Computed values

the AuCuSn2(11-20) surface in P-3m1 (6.3 Å slab) was studied in DFT-PBE, where its electronic density of states near the Fermi level (within about 0.2 eV) equals 0.542 states/eV per atom.